Compound & System & Functional & Remark & Potential energy gain after 23.04 fs [eV] & Potential energy gain after 43.92 fs [eV] & Potential energy gain after 67.82 fs [eV] & Potential energy gain after 94.31 fs [eV] & Potential energy gain after 124.06 fs [eV] & Potential energy gain after 158.27 fs [eV] \\
\hline
amorphous HfO2 (6.7 OH per nm²) after substitution of Br for OH at 6.7 per nm² & recoil ejection of HfBr2 from the surface, outward-normal kick to HfBr2 (2× Hf-O, 1× Hf-Br surface bonds, Hf at −2.07 Å relative to the highest atom), 1.19 nm² cell area, 0 K, one trajectory, 11.31 eV recoil & r2SCAN molecular dynamics & may be off, as the trajectory didn't conserve energy well; a learned potential made the glass & 1.34 & 2.18 & 3.46 & 4.40 & 5.19 & 5.85 \\